- Ti4PSe5 [C2/m]: DFT-r2SCAN mean Bader basin volume (Ti) 9.8 Å³, mean Bader basin volume (P) 21.8 Å³, mean Bader basin volume (Se) 27.6 Å³
- Lu(ClO4)3·3H2O [P-1]: r²SCAN+rVV10 mean Bader basin volume (Lu) 11.4 Å³, mean Bader basin volume (H) 1.7 Å³, mean Bader basin volume (Cl) 5.3 Å³, mean Bader basin volume (O) 15.6 Å³
- HI [C2/c]: r²SCAN+rVV10 mean Bader basin volume (H) 7.6 Å³, mean Bader basin volume (I) 47.8 Å³
- CaRuVO6 [P-31c]: DFT-r2SCAN mean Bader basin volume (Ca) 12.2 Å³, mean Bader basin volume (Ru) 9.8 Å³, mean Bader basin volume (V) 6.2 Å³, mean Bader basin volume (O) 13.6 Å³
- Sc4P3 [R-3m]: DFT-r2SCAN mean Bader basin volume (Sc) 14.6 Å³, mean Bader basin volume (P) 27.9 Å³
- Sr2MgCu3As4 [P-4m2]: DFT-r2SCAN mean Bader basin volume (Sr) 18.5 Å³, mean Bader basin volume (Mg) 6.3 Å³, mean Bader basin volume (Cu) 15.3 Å³, mean Bader basin volume (As) 26.9 Å³
- Pr3Sn5 [Cmcm]: DFT-r2SCAN mean Bader basin volume (Pr) 23.5 Å³, mean Bader basin volume (Sn) 31.4 Å³
- Y3Co3Cu [Cmcm]: DFT-r2SCAN mean Bader basin volume (Y) 16.8 Å³, mean Bader basin volume (Co) 20.6 Å³, mean Bader basin volume (Cu) 18.9 Å³
- C16H22ORu [P-1]: r²SCAN+rVV10 mean Bader basin volume (Ru) 13.2 Å³, mean Bader basin volume (H) 6.6 Å³, mean Bader basin volume (C) 8.8 Å³, mean Bader basin volume (O) 19.0 Å³
- KNa2Ni2O4 [P21/c]: r²SCAN+U mean Bader basin volume (K) 19.8 Å³, mean Bader basin volume (Na) 8.6 Å³, mean Bader basin volume (Ni) 13.4 Å³, mean Bader basin volume (O) 15.2 Å³
- Pd3Au4Zn2 [C2/m]: DFT-r2SCAN mean Bader basin volume (Pd) 15.7 Å³, mean Bader basin volume (Au) 19.1 Å³, mean Bader basin volume (Zn) 11.9 Å³
- Ca7Ag3N2 [Cmmm]: DFT-r2SCAN mean Bader basin volume (Ca) 15.6 Å³, mean Bader basin volume (Ag) 44.2 Å³, mean Bader basin volume (N) 20.3 Å³